compound, symmetry, system, method, remark, result
4H-SiC, -, "complex formed by a vanadium-for-silicon substitution and the hydrogen interstitial, 4H polytype, charge +1, C1 but nearly Cs symmetry, local vibrational mode: the highest of 2, mainly a stretch of C-H", PBEsol at r²SCAN's lattice, "rough, as the stretch pulls hard on its neighbours", harm. freq. 2838 cm^-1
zinc blende AlP, -, -, r²SCAN+rVV10//rev-vdW-DF2, not checked against measurements; has imaginary modes, formation enthalpy (from solid Al and black phosphorus) -0.7 eV atom⁻¹
clean Mo(110), -, "reaction Mo(PhEt)2 → C16H19Mo* + H* (by C-H scission; Mo(PhEt)2 = bis(ethylbenzene)molybdenum) at a full inhibitor layer of acetylacetone (enol) (bound by Hacac → C5H7O2* + ½ H2; 3.3 per nm²), less one molecule per cell,, A = 1.54 nm², P = 10 Pa", transition-state theory on r²SCAN+rVV10, not checked against measurements; assumes that the H is carried off; with estimated vibrations, "log10 of net reaction events per site per second at 150 °C, disregarding competing reactions 1.0; log10 of net reaction events per site per second at 250 °C, disregarding competing reactions 0.4; log10 of net reaction events per site per second at 350 °C, disregarding competing reactions 0.0"
clean Cu(111), -, "reaction SiMe3(NHSiMe3) → hmds* + H* (by N-H scission; SiMe3(NHSiMe3) = hexamethyldisilazane), A = 0.88 nm² per cell", r²SCAN+rVV10, not checked against measurements, "ΔE, separated reactants → adsorbed products, annealed surface 0.11 eV"
gas-phase dissociation MeOCH2CH2OMe⁺ → CH2OMe⁺ + CH2OMe, -, "parent molecule: 1,2-dimethoxyethane", ωB97M-V//ωB97X-D3(BJ), not checked against measurements, dissociation energy D_0 1.52 eV
OsAl, Pm-3m, "F bound to the Os vacancy, F in 2-fold Al coordination", r2SCAN meta-GGA, "rough, from a coarse k-mesh", V_rel 2.2 Å^3
amorphous In-Ga-Zn oxide (In:Ga:Zn = 1:2:1), -, "Ga atom (bonded to 4 O; to 5 O without the defect; 2.90 Å from the defect) at an O vacancy holding one H (charge -1; as H on metal; the missing O was bonded to 1 In and 2 Ga; nearest metals In at 1.6 Å, Ga at 1.7 Å, Ga at 2.0 Å, Zn at 3.4 Å and In at 3.8 Å)", r2SCAN meta-GGA, "not checked against measurements; a learned potential made the glass; metals trap two of the electrons, and in HSE06 such forms are almost never as stable as charge +1; without the cell's charged background, about 0.2 eV higher per unit of positive charge; with the core hole its sign may differ", "initial-state chemical shift of the Ga 1s binding energy from its mean in the defect-free film -0.39 eV; initial-state contribution to the Ga 1s binding energy shift, referenced to the same atom with no defect present -0.09 eV"
neutral Au atom interacting with a neutral Bi atom in vacuum, -, "lowest-lying state found, measured from the free-atom dissociation limit", scalar-relativistic PBE0, "not checked against measurements; lacks spin-orbit coupling, which matters here", interatomic potential energy U(r) at r = 2 Å 2.488 eV; interatomic potential energy U(r) at r = 2.2 Å -0.741 eV; interatomic potential energy U(r) at r = 2.4 Å -1.891 eV
amorphous SiO2 with 4.1 OH/nm², -, "reaction O-H* + AlMe3 → O-AlMe2* + CH4 (AlMe3 = trimethylaluminium) at a full inhibitor layer of bis(dimethylamino)dimethylsilane (bound by SiMe2(NMe2)2 + H* → SiC4H12N* + C2H7N; 2.1 per nm²), less one molecule per cell,, A = 1.45 nm² per cell", r²SCAN+rVV10, one patch of a glass that a learned potential made; the reference layer relaxed to a lower form; the slab has a lower form, H–C distance between the reacting atoms in the transition state 1.57 Å; Al–O distance between the reacting atoms in the transition state 1.95 Å; O–H distance between the reacting atoms in the transition state 1.13 Å; Al–C distance between the reacting atoms in the transition state 2.09 Å
Nb, Im-3m, "molybdenum diffusing by the vacancy mechanism, occupying the Nb lattice site, associated with a missing Nb atom", PBEsol on r²SCAN geometries, not checked against measurements, "3D migration barrier 1.24 eV; highest transition-state energy among the impurity hops, referenced to the ground-state impurity–vacancy complex 1.24 eV; solute–vacancy binding energy (positive = attractive) 0.09 eV"
unsupported (110) nanosheet comprising 8 cationic layers of orthorhombic Pca21-HfO2, -, "polar axis ∥ c, double-sided NH3 adsorption at 3 per 36 Å² per face", r²SCAN on r²SCAN+rVV10 geometries, not checked against measurements, "E_surf (mean of both faces, relative to the crystal and free NH3 at 0 K) 0.3 J/m2; total energy referenced to the bulk monoclinic (P21/c) crystal and isolated NH3 molecules at T = 0 K 146.6 meV per cation; energy of the uncleaved crystal above the bulk monoclinic phase (space group P21/c) 61.7 meV per cation; average adsorption energy E_ads per NH3 molecule, referenced to the clean slab (negative if favourable) -1.157 eV"
β-Si3N4, -, "antisite nitrogen on the silicon sublattice, charge -2, spin 1/2, about C1 symmetry, nucleus: N with 1 N at 1.42 Å and 2 Si at 1.75 to 1.78 Å, 1.42 Å from the atom with the most spin", HSE06 hybrid DFT, -, ¹⁴N isotropic hyperfine coupling constant 1.60 MHz; ¹⁴N anisotropic hyperfine constant b (A∥ = a + 2b) 7.54 MHz; ¹⁴N nuclear quadrupole coupling constant 4.14 MHz; EFG asymmetry parameter η 0.80; spin density integrated over the atom's Voronoi cell 0.139 electrons; atomic s spin population ρs (PAW sphere) 0.002 electrons
gas-phase dissociation GeMeEt → GeMe + C2H5, -, -, r²SCAN-D4//ωB97X-D3(BJ), not checked against measurements, 0 K bond dissociation energy 2.34 eV
amorphous indium zinc oxide with an atomic In:Zn ratio of 1:3, -, "O atom (neighbours In at 2.13 Å (which has 6 O), In at 2.15 Å (6 O), In at 2.16 Å (6 O), Zn at 2.28 Å (3 O); 3.62 Å from the defect) at an O vacancy (charge 0; the missing O was bonded to 1 In and 3 Zn; nearest metals Zn at 1.7 Å, Zn at 1.9 Å, In at 2.2 Å, Zn at 2.4 Å and Zn at 3.1 Å)", LAK with a full core hole on r²SCAN geometries, such values missed their lab check; a learned potential made the glass; it may ionize in a larger cell, shift in the O K-edge absorption threshold with respect to the same atom without the defect -0.38 eV; O K-edge NEXAFS centroid shift referenced to the same atom without the defect -0.14 eV
solid Ga(C3H9As)Br3 (C3H9As has SMILES C[As](C)C), -, "molecular crystal, space group P21/m, 2 formula units per primitive cell", PBE0-D4//rev-vdW-DF2, "the same calculation in rev-vdW-DF2 missed its lab check on differences between like compounds; melting and decomposition are ignored; this method overstates metal-organics' vapor pressures, on average over tenfold", log10 of the vapor pressure in Pa at 25 °C -4.7; log10 of the vapor pressure in Pa at 100 °C -0.6; log10 of the vapor pressure in Pa at 150 °C 1.3; log10 of the vapor pressure in Pa at 200 °C 2.8; temperature at which the vapour pressure of the solid reaches 1 Torr 448 K
the reaction Al(CH3CH(CH2)CH3)2* → Al(CH3CH(CH2)CH3)* + CH3CH(CH2)CH3* on Al-terminated RuAl(100), -, -, rev-vdW-DF2, this method puts whole depositions too far uphill, reaction energy for separately adsorbed reactants and products 0.31 eV
neutral Cl atom interacting with a neutral Sn atom in vacuum, -, "lowest-lying state found, measured from the free-atom dissociation limit", scalar-relativistic MP2, not checked against measurements, interatomic potential energy U(r) at r = 1.6 Å 8.706 eV; interatomic potential energy U(r) at r = 1.8 Å 0.828 eV; interatomic potential energy U(r) at r = 2 Å -2.509 eV; interatomic potential energy U(r) at r = 2.2 Å -3.695 eV
CH3Br adsorbed on N-terminated ε-TaN(10-11), -, -, r²SCAN+rVV10//rev-vdW-DF2, the same calculation in rev-vdW-DF2 missed its lab check, "ΔE_ads (negative for stable adsorption) -1.40 eV; formation energy taking CH4(g), HBr(g) and H2(g) as reference states -0.55 eV"
rutile TiO2 with 1 Al for Ti and 1 F for O in 8 formula units, -, "lowest arrangement found, (001) film at 0% biaxial strain, space group Cm, the ideal rutile cell's axes a ≤ b", DFT (PBEsol), not checked against measurements, "lattice constant a 4.583 Å; cell length b 4.583 Å; unit-cell dimension c 2.935 Å; cell volume per formula unit 30.81 Å^3; largest deviation of α, β or γ from 90° 1.0 deg"
TiN, Fm-3m, "compressive loading in the [110] direction, uniaxial stress state", RPBE, past the first instability in r2SCAN, true compressive stress at 26.5% compression 125.9 GPa; true compressive stress at 27% compression 121.0 GPa; true compressive stress at 28% compression 121.0 GPa
Al at the coincidence interface of Cu(001) with TiN(001), -, "one solute atom per 0.83 nm², matched at 13:9 surface cells, rotated by 33.7°, TiN strained by 1.5% and 1.5%", RPBE, "the same calculation in r2SCAN missed its lab check; an idealized interface, with no sites tried inside the TiN", "effect of solute on work of separation, per solute atom, Rice-Wang (positive = cohesion-enhancing, negative = embrittling), Cu-side fracture surface carrying the solute 0.19 eV"
sinoite (Si2N2O), -, "germanium-for-silicon substitution, charge -1, spin 1/2, about C1 symmetry, nucleus: Si with 1 O at 1.63 Å and 3 N at 1.69 to 1.74 Å, 3.1 Å from the atom with the most spin", r²SCAN on HSE06 geometries, this charge is never the stable one; the isotropic part lacks core polarization, Si-29 contact hyperfine constant -9.83 MHz; ²⁹Si anisotropic hyperfine parameter b (with A∥ = a + 2b) -1.18 MHz
the reaction CH2C* → CH2* + C* on Ru(10-11), -, -, r²SCAN+rVV10//rev-vdW-DF2, the same calculation in rev-vdW-DF2 missed its lab check, activation energy (Ea) relative to the adsorbed reactant state 1.13 eV
amorphous InGaZnO4 quenched at 270 K/ps, -, "O atom (bonded to 2 In and 2 Ga; 2.65 Å from the defect) at an O vacancy holding two H (charge 0; as two H on metals; the missing O was bonded to 2 In and 2 Ga; nearest metals Ga at 1.8 Å, In at 2.1 Å, Ga at 2.4 Å, In at 2.5 Å and In at 3.6 Å)", HSE06 on r²SCAN geometries, such values missed their lab check; a learned potential made the glass, oxygen-17 quadrupolar coupling C_Q 4.58 MHz
a 3-layer stack of BN in Ab Bc Ab stacking, -, "sites lettered from the bottom, anions in capitals", HSE06-D3(BJ) on r²SCAN+rVV10 geometries, not checked against measurements, electrostatic potential difference (vacuum above minus vacuum below) 0.0 mV; vertical 2D polarization (up is positive) 0.000 pC/m
HfO2/SiO2/Si(001), -, Si atom (bonded to 3 O at 1.61 to 1.66 Å and 1 Si at 2.51 Å; 1.2 Å from the defect's centre; 2.4 Å into the amorphous SiO2 from the Si/SiO2 interface at the channel's upper face) at an O vacancy (charge 0; 2.2 Å into the amorphous SiO2 from the Si/SiO2 interface at the channel's upper face) in a stack, HSE06 hybrid DFT, one small model of the interface, ground-state IAO charge of Si 1.39 e
one C-for-Si substitution 2.7 Å deep in IrSi(011) with Si termination, -, "b < a < c setting, C relaxes off-site", rev-vdW-DF2, this method missed its lab check on pure metals, "C-on-Si formation energy E_form (chemical potentials: gas-phase CH4 − 2 H2 for C, elemental solid for Si) 4.29 eV; ΔE_seg (this site minus the equivalent site at 4.5 Å depth) -0.68 eV"
gaseous Cu(NMe2), -, name: (dimethylamido)copper, ωB97X-D3(BJ), -, ZPVE 2.206 eV
AuGa2, Fm-3m, "(001)-oriented single crystal, current in the (001) plane at 90° to [110], completely diffuse boundary scattering at the surfaces", r²SCAN + a Boltzmann size-effect model, not checked against measurements; its bulk resistivity comes from a calculation that missed its lab check, resistivity at 295 K for a film thickness of 5 nm 19.7 μΩ cm; resistivity at 295 K for a film thickness of 10 nm 15.4 μΩ cm; resistivity at 295 K for a film thickness of 20 nm 12.8 μΩ cm
"breaking of the Si-O bond in a cluster model of SiO2, SiF3-OSi(OSiH3)3, on reaction with H3PO4 in the aqueous phase", -, "with 3 extra explicit water molecules and 1 M etchant, via an associative route", ωB97M-V/C-PCM//B3LYP-D4, "this method missed its lab check; in ωB97M-V/SMD it lies below a neighboring minimum, so is no barrier from that side", "Gibbs energy of activation Δ‡G for TS1 measured from the isolated reactants (formation of the Si-O bond, 25 °C) 17.8 kJ/mol; ΔG(separated reactants → TS2) at 25 °C (H transfer) 44.8 kJ/mol"
wurtzite AlN, -, "lithium-for-aluminum substitution, defect charge of -2", DFT (PBEsol), -, smallest eigenvalue of the on-site force-constant matrix of Li 5.3 eV/Å²; on-site force constant of Li along the intermediate principal axis 6.2 eV/Å²; largest eigenvalue of the on-site force-constant matrix of Li 6.2 eV/Å²
an isolated pair of neutral Cl and Te atoms, -, "lowest electronic state found, relative to the separate atoms", scalar-relativistic MP2, not checked against measurements, interatomic potential energy U(r) at r = 0.9 Å 230.5 eV; interatomic potential energy U(r) at r = 1 Å 154.8 eV; interatomic potential energy U(r) at r = 1.1 Å 105.3 eV; interatomic potential energy U(r) at r = 1.2 Å 71.03 eV; interatomic potential energy U(r) at r = 1.3 Å 46.88 eV; interatomic potential energy U(r) at r = 1.4 Å 30.00 eV